Calculated properties

With DFT (r2SCAN), we obtain for Pt3In [C2/m] a density of states within about 0.4 eV of the Fermi level of 0.588 states/eV per atom. With DFT (r2SCAN), we obtain for Pd substituting for Ir in Cu3Au-type NbIr3 (substitution level 1/24) a substitution energy of 0.65 eV. With DFT (PBEsol), we obtain for Zn2Al7(10-10) surface [P-31m] (12.7 Å thick) a surface energy of 1.08 J/m2. With PET-OMAD-S+D3(BJ) (machine-learned potential), we obtain for BaCuAs [P213] a lowest optical phonon at the zone centre (negative if imaginary) of 57.44 cm⁻¹.